DFT results

boron nitride [No. 216], interstitial nickel (Ni_i), neutral, 1e20 defects/cm³ by PBEsol (partly with r2SCAN force constants) + T-matrix and Boltzmann transport (remark: the same calculation in r2SCAN missed its lab check; rough, as a distortion around the defect is nearly unstable) => mean phonon-defect scattering rate at 3 THz (force-constant perturbation only) 14 ns⁻¹, mean phonon-defect scattering rate at 4 THz (force-constant perturbation only) 110 ns⁻¹, mean phonon-defect scattering rate at 6 THz (force-constant perturbation only) 400 ns⁻¹, mean phonon-defect scattering rate at 8 THz (force-constant perturbation only) 230 ns⁻¹, mean phonon-defect scattering rate at 12 THz (force-constant perturbation only) 160 ns⁻¹, mean phonon-defect scattering rate at 16 THz (force-constant perturbation only) 150 ns⁻¹
wurtzite gallium nitride, iron substitutional on gallium (Fe_Ga), neutral, 5 unpaired electrons, 1e20 defects/cm³ by r2SCAN + T-matrix and Boltzmann transport (remark: this method missed its lab check; leaves out scattering by the defect's spin or reorientation) => mean phonon-defect scattering rate at 1 THz (force-constant perturbation only) 0.011 ns⁻¹, mean phonon-defect scattering rate at 1.5 THz (force-constant perturbation only) 0.056 ns⁻¹, mean phonon-defect scattering rate at 2 THz (force-constant perturbation only) 0.17 ns⁻¹, mean phonon-defect scattering rate at 3 THz (force-constant perturbation only) 0.75 ns⁻¹, mean phonon-defect scattering rate at 4 THz (force-constant perturbation only) 2.6 ns⁻¹, mean phonon-defect scattering rate at 6 THz (force-constant perturbation only) 5.5 ns⁻¹